{"compound": "GaAs(001)-β2(2×4), clean", "system": "reaction CCl4(g) → CCl3* + Cl* (dissociative adsorption; CCl3 goes to the As atom and Cl to the Ga atom) at a threefold atom at the trench's edge and the dimer atom that it bears (bare Ga and bare As), 2.55 nm² surface cell", "method": "transition-state theory on rev-vdW-DF2//r²SCAN+rVV10", "remark": "r2SCAN+rVV10 missed its lab check on barriers; a carrier lies partly on the slab's underside; a spin crossing wasn't calculated; a structure isn't fully relaxed; its electronic state is in doubt; the path was followed in a higher electronic state", "lg(r/s⁻¹) per free surface site, gas → TS, 1 Torr, 400 °C": 2.5, "lg(r/s⁻¹) per free surface site, gas → TS, 1 Torr, 550 °C": 2.5, "lg(r/s⁻¹) per free surface site, gas → TS, 1 Torr, 700 °C": 2.6, "base-10 logarithm of the rate constant (s⁻¹) at 400 °C, with the adsorbed state as the initial state": 10.0, "base-10 logarithm of the rate constant (s⁻¹) at 550 °C, with the adsorbed state as the initial state": 10.4, "base-10 logarithm of the rate constant (s⁻¹) at 700 °C, with the adsorbed state as the initial state": 10.8}
{"compound": "hydrogen-terminated Ge(111) surface", "system": "reaction Ga(CH3)3(g) + H* → Ga(CH3)2* + CH4(g) (exchange with a surface group; the two bonds swap partners) at a surface Ge atom, 1.25 nm² surface cell", "method": "transition-state theory on r²SCAN+rVV10", "remark": "not checked against measurements", "lg(r/s⁻¹) per free surface site, gas → TS, 1 Torr, 300 °C": -5.1, "lg(r/s⁻¹) per free surface site, gas → TS, 1 Torr, 400 °C": -4.3, "lg(r/s⁻¹) per free surface site, gas → TS, 1 Torr, 500 °C": -3.7, "base-10 logarithm of the rate constant (s⁻¹) at 300 °C, with the adsorbed state as the initial state": 3.6, "base-10 logarithm of the rate constant (s⁻¹) at 400 °C, with the adsorbed state as the initial state": 4.8, "base-10 logarithm of the rate constant (s⁻¹) at 500 °C, with the adsorbed state as the initial state": 5.7}
{"compound": "F-covered amorphous SiO2 (4.1 F atoms/nm²)", "system": "ligand transfer F* + B(CH3)3 → CH3* + BF(CH3)2, which hands CH3 to a top Si atom (originally bonded to 3 O and 1 F), 1.45 nm² surface cell", "method": "transition-state theory on ωB97M-V//r²SCAN+rVV10", "remark": "r2SCAN+rVV10 missed its lab check on barriers; one patch of a glass that a learned potential made; the surface is metastable, as it has a lower form", "log10 of the pseudo-first-order rate constant in s⁻¹ per free site, from the gas at 1 Torr and 150 °C": -19.4, "log10 of the pseudo-first-order rate constant in s⁻¹ per free site, from the gas at 1 Torr and 250 °C": -15.7, "log10 of the pseudo-first-order rate constant in s⁻¹ per free site, from the gas at 1 Torr and 350 °C": -13.2, "base-10 logarithm of the forward rate constant in s⁻¹ at 150 °C, with the adsorbed state as the initial state": -12.8, "base-10 logarithm of the forward rate constant in s⁻¹ at 250 °C, with the adsorbed state as the initial state": -8.2, "base-10 logarithm of the forward rate constant in s⁻¹ at 350 °C, with the adsorbed state as the initial state": -5.1}
{"compound": "otherwise H-covered diamond(111)", "system": "reaction H2O(g) → OH* + H* (dissociative adsorption) at two neighbouring top atoms (bare C and bare C), 0.88 nm² cell", "method": "transition-state theory on HSE06-D3(BJ)//r²SCAN+rVV10", "remark": "r2SCAN+rVV10 missed its lab check on barriers; a spin crossing wasn't calculated; a structure isn't fully relaxed; its electronic state is in doubt", "lg(r/s⁻¹) per free surface site, gas → TS, 1 Torr, 700 °C": 1.2, "lg(r/s⁻¹) per free surface site, gas → TS, 1 Torr, 900 °C": 1.7, "lg(r/s⁻¹) per free surface site, gas → TS, 1 Torr, 1100 °C": 2.0}